DFT results

| crystal | symmetry | case | theory | remark | axial hyperfine parameter b of ⁹¹Zr (defined by A∥ = a + 2b) [MHz] |
|---|---|---|---|---|---|
| monoclinic ZrO2 | P21/c | C on O's site next to Ga on Zr's site, charge 0, spin 1/2, on the O site with 3 Zr at a mean 2.09 Å, about C1 symmetry, nucleus: Zr with 7 O at 2.04 to 2.35 Å, 3.32 Å from the atom with the most spin | r²SCAN on HSE06 geometries | this charge is never the stable one; the isotropic part lacks core polarization; in a test radical the isotropic part was over 25% off the all-electron value | -1.49 |
| ordered Hf$_{0.5}$Zr$_{0.5}$O$_2$ | Pc | H-Ta pair (H$_{\mathrm{i}}$–Ta$_{\mathrm{Hf}}$), polar orthorhombic phase, Hf and Zr in alternate (001) planes, charge -1, spin 1/2, about C1 symmetry, nucleus: Zr with 7 O at 2.03 to 2.27 Å, 3.42 Å from the atom with the most spin | r²SCAN on HSE06 geometries | hardly checked against measurements for such a metal; the isotropic part lacks core polarization; in a test radical the isotropic part was over 25% off the all-electron value | 0.64 |